First-principles data

NaInSe2(10-14) on Pb2ZrTiO6(110) [perovskite (100)] by r²SCAN+rVV10 with HSE06 band edges (remark: this method missed its lab check) → conduction offset (film less substrate) -0.64 eV
CdZnTe2(100) [zincblende (110)] on CsPbF3(100) by r²SCAN+rVV10 with HSE06 band edges (remark: this method missed its lab check) → conduction offset (film less substrate) -1.56 eV
tetragonal PbTiO3(100) on Bi2In4S9(100) by r²SCAN+rVV10 with HSE06 band edges (remark: this method missed its lab check) → conduction offset (film less substrate) 0.64 eV
Bi2O2Te(101) on RbHoS2(11-20) by r²SCAN+rVV10 with HSE06 band edges (remark: 4f levels left out) → conduction offset (film less substrate) -2.40 eV
Pnna BiNbO4(010) on P63/mmc Na3P(0001) by r²SCAN+rVV10 with HSE06 band edges (remark: this method missed its lab check) → conduction offset (film less substrate) 0.80 eV
P4/nmm BiOCl(001) on P63/mmc WS2(0001) by r²SCAN+rVV10 with HSE06 band edges (remark: this method missed its lab check) → conduction offset (film less substrate) -1.06 eV
PbTe(100) on Rb2CaH4(001) by r²SCAN+rVV10 with HSE06 band edges (remark: this method missed its lab check) → conduction offset (film less substrate) -2.35 eV
InPS4(100) on Pb2ZrTiO6(110) [perovskite (100)] by r²SCAN+rVV10 with HSE06 band edges (remark: this method missed its lab check) → conduction offset (film less substrate) -1.13 eV